First-principles data

ZnBe8Cu2Pt [R3m, #160] was studied in DFT (r2SCAN), where its calculated density equals 6.84 g/cc, its E_coh equals 4.05 eV atom⁻¹ and its density of states at the Fermi energy equals 0.144 per eV per atom. Within DFT-PBEsol, RuMgSr2Si2 [P4/nmm, #129] is found to have a calculated density of 4.25 g/cc, an energy relative to competing phases of 15 meV/atom and a density of states at the Fermi energy of 0.27 per eV per atom. Sc2Pt2O7 [Imma, #74] was studied in DFT (r2SCAN), where its calculated density equals 8.18 g/cc, its energy relative to competing phases equals 92 meV/atom and its E_coh equals 5.63 eV atom⁻¹. Cr2MnC2 [Cmcm] was studied in DFT (r2SCAN), where its calculated density equals 6.69 g/cc, its energy relative to competing phases equals 68 meV/atom, its E_coh equals 5.04 eV atom⁻¹ and its density of states at the Fermi energy equals 0.56 per eV per atom. tin diselenide [Fdd2, #43] was studied in r2SCAN+rVV10, where its calculated density equals 4.49 g/cc, its energy relative to competing phases equals 84 meV/atom and its E_coh equals 3.32 eV atom⁻¹. Experiment gives SnSe2 (P-3m1) a cohesive energy of 3.03 eV per atom (heats of formation). Experiment gives SnSe2 (trigonal, P-3m1) a density of 6.01 g/cm³. Within r2SCAN+rVV10, ordered Nb2Se0.5S0.5 [P4mm, #99] is found to have a calculated density of 7.40 g/cc, an energy relative to competing phases of 28 meV/atom, an E_coh of 6.18 eV atom⁻¹ and a density of states at the Fermi energy of 0.54 per eV per atom. Within DFT (r2SCAN), Nb3Ag2Se6 [Pbcn, #60] is found to have a calculated density of 6.66 g/cc, an energy relative to competing phases of 29 meV/atom, an E_coh of 4.45 eV atom⁻¹ and a density of states at the Fermi energy of 0.34 per eV per atom. Within r2SCAN+rVV10, In5LaSr2As6 [P3m1, #156] is found to have a calculated density of 5.58 g/cc, an energy relative to competing phases of 24 meV/atom and an E_coh of 3.69 eV atom⁻¹. Within DFT (r2SCAN), CaCdZnAs2 [P3m1] is found to have a calculated density of 5.39 g/cc, an energy relative to competing phases of 36 meV/atom and an E_coh of 2.81 eV atom⁻¹. CaGe [Pnma, #62] was studied in DFT (r2SCAN), where its calculated density equals 3.81 g/cc, its energy relative to competing phases equals 9 meV/atom, its E_coh equals 3.73 eV atom⁻¹ and its density of states at the Fermi energy equals 0.33 per eV per atom. Within DFT-PBEsol, Ti3KN4 [R-3m, #166] is found to have a calculated density of 4.55 g/cc, an energy relative to competing phases of 24 meV/atom and a density of states at the Fermi energy of 0.30 per eV per atom. Within DFT (r2SCAN), Bi3K4SbO12 [P-1, #2] is found to have a calculated density of 5.46 g/cc, an energy relative to competing phases of 4 meV/atom and an E_coh of 3.75 eV atom⁻¹.